DFT results

When RuCoNiAl3 in P3m1 is calculated with PBEsol (remark: without LO-TO splitting), the maximum zone-center phonon frequency (no LO-TO splitting) is 379 cm^-1.
We ran PBEsol on Ti6P in P-31m (remark: without LO-TO splitting) and found that its maximum zone-center phonon frequency (no LO-TO splitting) is 479 cm^-1.
We ran HSE06 on A15 V3Au in Pm-3n ((110) biaxial strain, ε = -0.8%) (remark: without LO-TO splitting) and found that its maximum zone-center phonon frequency (no LO-TO splitting) is 283 cm^-1.
We ran r2SCAN on AgCuAl2Te4 in I-4 ((100) biaxial strain, ε = +2%) (remark: without LO-TO splitting) and found that its maximum zone-center phonon frequency (no LO-TO splitting) is 315 cm^-1.
When HfNi5 in Cmmm ((100) biaxial strain, ε = +3%) is calculated with PBEsol (remark: without LO-TO splitting), the maximum zone-center phonon frequency (no LO-TO splitting) is 255 cm^-1.
We ran PET-OMat-S (machine-learned potential) on LaSc2In2N5 in Imm2 (remark: without LO-TO splitting) and found that its maximum zone-center phonon frequency (no LO-TO splitting) is 560 cm^-1.
When BaAuZnIn in R3m is calculated with HSE06 (remark: without LO-TO splitting), the maximum zone-center phonon frequency (no LO-TO splitting) is 156 cm^-1.
When K2PdH6 in Fm-3m is calculated with PBEsol (remark: without LO-TO splitting), the maximum zone-center phonon frequency (no LO-TO splitting) is 1955 cm^-1.